| crystal | case | functional | remark | BE(Zn 2p3/2) relative to E_vac of the surface prior to adsorption (single-line experimental calibration) [eV] |
|---|---|---|---|---|
| fluorinated wurtzite ZnO(10-10) with 11.9 F per nm² | surface Zn atom (bonded to 2 F and O, and to Cl of the adsorbate; 1.2 Å below the adsorbate-free surface's top heavy atom) beside reacted TaCl5 (split into Cl4Ta (on F, O and Zn) and Cl (on Zn)), surface coverage 0.75 nm⁻² | r2SCAN ΔSCF on r2SCAN+rVV10 geometries | its lab check passed, but had no case like this; the surface is metastable, as it has a lower form; its calibration, in a metal, may not carry over; other products may be lower | 1028.41 |